First-principles data

* diffusion of the Al self-interstitial along the Σ5 (310)[001] symmetric tilt grain boundary in CsCl-type NiAl: r2SCAN (remark: not checked against measurements; the defect's lowest form includes an antisite, and might come apart) ΔE_seg (reference: same defect in bulk NiAl, negative = segregation favored) -4.53 eV